{"formula": "MnGa2Br2Cl6", "sg": "C2/m", "xc": "r²SCAN+U+rVV10", "size of the Ga NMR quadrupolar coupling CQ [MHz]": 20.3, "highest NQR transition frequency for Ga [MHz]": 10.4, "electric field gradient Vzz at Br [×10²¹ V/m²]": 46.9, "EFG asymmetry parameter η at the Br site": 0.06, "size of the Br NMR quadrupolar coupling CQ [MHz]": 350, "highest NQR transition frequency for Br [MHz]": 175}
{"formula": "TaNiAs2", "sg": "P-3m1, #164", "xc": "r²SCAN", "size of the Ni NMR quadrupolar coupling CQ [MHz]": 0.575, "highest NQR transition frequency for Ni [MHz]": 0.287, "electric field gradient Vzz at As [×10²¹ V/m²]": 1.86, "EFG asymmetry parameter η at the As site": 0.00, "size of the As NMR quadrupolar coupling CQ [MHz]": 14.0, "highest NQR transition frequency for As [MHz]": 7.00}
{"formula": "Ba2InTiTe5", "sg": "Cmc21, #36", "xc": "r²SCAN+rVV10", "size of the Ti NMR quadrupolar coupling CQ [MHz]": 37.8, "highest NQR transition frequency for Ti [MHz]": 8.09}
{"formula": "RbNaSr2Br6", "sg": "R3", "xc": "r²SCAN+rVV10", "size of the Na NMR quadrupolar coupling CQ [MHz]": 0.184, "highest NQR transition frequency for Na [MHz]": 0.092}
{"formula": "LiGd2RuO6", "sg": "P21/c, #14", "xc": "r²SCAN", "size of the Gd NMR quadrupolar coupling CQ [MHz]": 424, "highest NQR transition frequency for Gd [MHz]": 217, "electric field gradient Vzz at Ru [×10²¹ V/m²]": 1.86, "EFG asymmetry parameter η at the Ru site": 0.44, "size of the Ru NMR quadrupolar coupling CQ [MHz]": 20.7, "highest NQR transition frequency for Ru [MHz]": 6.00}
{"formula": "BaRuSnP", "sg": "P4/nmm, #129", "xc": "r²SCAN+rVV10", "size of the Ru NMR quadrupolar coupling CQ [MHz]": 44.2, "highest NQR transition frequency for Ru [MHz]": 13.2, "electric field gradient Vzz at Sn [×10²¹ V/m²]": -11.2, "EFG asymmetry parameter η at the Sn site": 0.00, "electric field gradient Vzz at P [×10²¹ V/m²]": -2.11, "EFG asymmetry parameter η at the P site": 0.00}
{"formula": "Ca2Pt4Ge3As", "sg": "P-4m2", "xc": "r²SCAN", "size of the As NMR quadrupolar coupling CQ [MHz]": 58.3, "highest NQR transition frequency for As [MHz]": 29.1}
{"formula": "Sr2GaAlSe5", "sg": "Cmc21, #36", "xc": "r²SCAN+rVV10", "size of the Al NMR quadrupolar coupling CQ [MHz]": 2.52, "highest NQR transition frequency for Al [MHz]": 0.712}
{"formula": "LaPtCuAl2", "sg": "P4/nmm, #129", "xc": "r²SCAN", "size of the Cu NMR quadrupolar coupling CQ [MHz]": 6.45, "highest NQR transition frequency for Cu [MHz]": 3.22}
{"formula": "CaP6N12H4", "sg": "Cmce, #64", "xc": "r²SCAN", "size of the H NMR quadrupolar coupling CQ [MHz]": 0.232, "highest NQR transition frequency for H [MHz]": 0.184}
{"formula": "Zn2NiV3O8", "sg": "C2", "xc": "r²SCAN+U", "size of the Ni NMR quadrupolar coupling CQ [MHz]": 4.54, "highest NQR transition frequency for Ni [MHz]": 2.28}
{"formula": "Rb2KAg3Bi2", "sg": "R-3m", "xc": "r²SCAN+rVV10", "size of the K NMR quadrupolar coupling CQ [MHz]": 0.276, "highest NQR transition frequency for K [MHz]": 0.138, "electric field gradient Vzz at Ag [×10²¹ V/m²]": -17.0, "EFG asymmetry parameter η at the Ag site": 0.27, "electric field gradient Vzz at Bi [×10²¹ V/m²]": 21.0, "EFG asymmetry parameter η at the Bi site": 0.00}
{"formula": "NbNiTe5", "sg": "Cmcm", "xc": "r²SCAN+rVV10", "size of the Nb NMR quadrupolar coupling CQ [MHz]": 22.7, "highest NQR transition frequency for Nb [MHz]": 3.63}
{"formula": "C16H12BrNO5S", "sg": "P-1, #2", "xc": "r²SCAN+rVV10", "size of the S NMR quadrupolar coupling CQ [MHz]": 10.5, "highest NQR transition frequency for S [MHz]": 5.26, "electric field gradient Vzz at Br [×10²¹ V/m²]": 75.8, "EFG asymmetry parameter η at the Br site": 0.08, "size of the Br NMR quadrupolar coupling CQ [MHz]": 565, "highest NQR transition frequency for Br [MHz]": 283}
{"formula": "Mg2ZrIn3", "sg": "Cmmm, #65", "xc": "r²SCAN", "size of the Zr NMR quadrupolar coupling CQ [MHz]": 9.66, "highest NQR transition frequency for Zr [MHz]": 2.72}
{"formula": "In2(N2H6)F8·2H2O", "sg": "P-1", "xc": "r²SCAN+rVV10", "size of the In NMR quadrupolar coupling CQ [MHz]": 61.8, "highest NQR transition frequency for In [MHz]": 9.93, "electric field gradient Vzz at O [×10²¹ V/m²]": -11.8, "EFG asymmetry parameter η at the O site": 0.63, "size of the O NMR quadrupolar coupling CQ [MHz]": 7.31, "highest NQR transition frequency for O [MHz]": 2.06}